Calculated properties

| Formula | Space group | Case | Functional | IP [eV] |
|---|---|---|---|---|
| NaHgSe | C2/m | (010) surface, 8.0 Å film | HSE06 | 5.42 |
| Ag2S3 | Fdd2 | (010) surface, 12.3 Å film | LDA | 5.53 |